crystal & case & functional & remark & result \\
\hline
an antiparallel bilayer of MgBr2 on HfSe2 sliding from AbC AcB to AbC BaC stacking & sites lettered from the bottom, anions in capitals, strained to a common lattice & rev-vdW-DF2 & not checked against measurements & unit-cell parameter 3.769 Å; Δ(V_vac,top − V_vac,bottom) -50.8 mV; switchable 2D polarization (half the absolute change in out-of-plane dipole moment per unit area) 0.225 pC/m \\
bilayer of H-MoSTe (Te-Mo-S from the bottom) on H-MoSTe (S-Mo-Te from the bottom) sliding from AbA BcB to AbA CaC stacking & site order: bottom to top, uppercase = anion & DFT-LDA & not checked against measurements & lattice parameter fixed to that of the isolated monolayer 3.292 Å; Δ(V_vac,top − V_vac,bottom) 48.7 mV; switchable 2D polarization (half the absolute change in out-of-plane dipole moment per unit area) 0.215 pC/m; energy barrier for interlayer sliding 16.34 meV per unit cell; area-normalized sliding barrier 1.741 meV/Å^2; τ_max for interlayer sliding 467 MPa \\
bilayer of GaSe-type GaInS2 (S-In-Ga-S from the bottom) on GaSe-type GaInS2 (S-Ga-In-S from the bottom) sliding from AbbA BaaB to AbbA CbbC stacking & site order: bottom to top, uppercase = anion & optB86b-vdW & not checked against measurements & lattice parameter fixed to that of the isolated monolayer 3.724 Å; peak interlayer shear stress (out of AbbA BaaB stacking) 287 MPa \\
antiparallel bilayer of CdI2-type ZnBr2 on SnSe2 sliding from AbC AcB to AbC BaC stacking & atomic planes listed from the bottom, A/B/C for anions, layers strained to share one in-plane unit cell & optB86b-vdW & not checked against measurements & unit-cell parameter 3.791 Å; Δ(V_vac,top − V_vac,bottom) -28.5 mV; switchable 2D polarization (half the absolute change in out-of-plane dipole moment per unit area) 0.126 pC/m \\